Simulation summary

| formula | space group | method | largest paramagnetic-state d-shell local moment at long times [μB] | largest unscreened (instantaneous) d-shell local moment [μB] |
|---|---|---|---|---|
| tetragonal FeGa$_{3}$ (iron trigallide) | P4$_{2}$/mnm | PBEsol+DMFT | 0.056 | 1.639 |